Crystal	Space group	Theory	Atomic volume [Å³/atom]
GeSi2N4	R3m	PBEsol	8.9